Task: estimate the r2SCAN meta-GGA result for Co3Ni2Si10 (Immm) (-2% biaxial strain parallel to (001)).
Answer: mean density of states in a window of roughly ±0.4 eV centred on E_F 0.191 states/eV per atom, E_strained − E_unstrained 12.20 meV atom⁻¹ and mean in-plane normal stress in the tension-positive convention -8.007 GPa

Task: estimate the r2SCAN meta-GGA result for Ti4V3N7 (C2/m) (-1% uniaxial strain parallel to [100]).
Answer: mean density of states in a window of roughly ±0.4 eV centred on E_F 0.441 states/eV per atom, E_strained − E_unstrained 1.278 meV atom⁻¹ and σ (uniaxial, tension positive) -4.243 GPa

Q: What does rev-vdW-DF2 give for ordered NbW0.5Mo0.5Se4 (Pmm2) (-0.5% biaxial strain parallel to (010))?
A: The mean density of states in a window of roughly ±0.4 eV centred on E_F is 0.560 states/eV per atom, the E_strained − E_unstrained is 0.681 meV atom⁻¹ and the mean in-plane normal stress in the tension-positive convention is -1.022 GPa.

Task: estimate the SCAN result for NaNb4O5F (P4/mmm).
Answer: mean density of states in a window of roughly ±0.4 eV centred on E_F 0.200 states/eV per atom